First-principles data

Compound  Case  Method  Remark  Reaction enthalpy ΔH_r (298 K) [kJ mol⁻¹]
the gas-phase silylation Rh(acac)(cod) + Si2H6 → Rh(SiH3)(cod) + SiH3OC(CH3)(CHC(CH3)(O))  acac: acetylacetonate, cod: 1,5-cyclooctadiene  PW6B95-D3(BJ)//ωB97X-D3(BJ)  not checked against measurements  95.8